First-principles data

Al10MoW (P312) (+1.5% [1-100] uniaxial strain) was studied in PET-OMat-S (machine-learned potential), where its energy relative to the unstrained structure equals 2.266 meV per atom and its applied uniaxial stress (σ > 0 for tension) equals 3.165 GPa.
Al8ZrBa (C2/m) (+3.6% [010] uniaxial strain) was studied in MACE-MPA-0 (machine-learned potential), where its energy relative to the unstrained structure equals 4.101 meV per atom and its applied uniaxial stress (σ > 0 for tension) equals 1.560 GPa.
Within SevenNet-l3i5+D3(BJ) (machine-learned potential), cinnabar-type HgSe (biaxially strained by +0.5% in the (0001) plane) is found to have an energy relative to the unstrained structure of 0.135 meV per atom and a mean in-plane stress (negative in compression) of 0.166 GPa.
AlInN2 (Cm) (-0.75% [010] uniaxial strain) was studied in PET-OMat-S (machine-learned potential), where its energy relative to the unstrained structure equals 0.492 meV per atom and its applied uniaxial stress (σ > 0 for tension) equals -1.667 GPa.
Within PBEsol, Hg2SeTe (P3m1) (-2.4% [11-20] uniaxial strain) is found to have an energy relative to the unstrained structure of 2.062 meV per atom and an applied uniaxial stress (σ > 0 for tension) of -0.869 GPa.
half-Heusler LuNiBi (F-43m) (-1.5% biaxial strain in the (001) plane) was studied in PBE, where its energy relative to the unstrained structure equals 5.889 meV per atom and its mean in-plane stress (negative in compression) equals -2.864 GPa.
Within PBEsol, ScCu2GaO4 (P-3m1) (-0.8% uniaxial strain along [0001]) is found to have an energy relative to the unstrained structure of 0.887 meV per atom and an applied uniaxial stress (σ > 0 for tension) of -2.887 GPa.
Within PET-MAD-S 1.6 (machine-learned potential), monoclinic AlGaO3 (biaxially strained by -1% in the (001) plane) is found to have an energy relative to the unstrained structure of 2.452 meV per atom and a mean in-plane stress (negative in compression) of -3.968 GPa.
Within MACE-MPA-0 (machine-learned potential), Zr2SrBaO6 (R3m) ((0001) plane strained biaxially by +2.25%, remaining dimensions unchanged) is found to have an energy relative to the unstrained structure of 15.71 meV per atom and a mean in-plane stress (negative in compression) of 7.000 GPa.
CdAl2HfO6 (P-3m1) (-1.5% biaxial strain in the (0001) plane) was studied in PBE, where its energy relative to the unstrained structure equals 3.628 meV per atom and its mean in-plane stress (negative in compression) equals -3.181 GPa.
Cu2WS4 (P-42m) (-1.5% biaxial strain in the (001) plane) was studied in PET-OMAD-S+D3(BJ) (machine-learned potential), where its energy relative to the unstrained structure equals 4.101 meV per atom and its mean in-plane stress (negative in compression) equals -2.285 GPa.
In2Ga2Sb3P (R3m) (+2% biaxial strain in the (0001) plane) was studied in PBEsol+D3(BJ) (remark: doubtful: it includes the strain energy of another functional's geometry), where its energy relative to the unstrained structure equals 27.29 meV per atom.